compound & case & theory & shortest Zn-W distance [Å] & Bader charge of the Zn solute [e] & expansion normal to the boundary, relative to the clean one [Å] \\
\hline
bcc W Σ5 (310)[001] symmetrical tilt grain boundary containing Zn & W-site substitution, solute areal density 3.15 nm⁻² & r2SCAN & 2.56 & -0.19 & -0.08 \\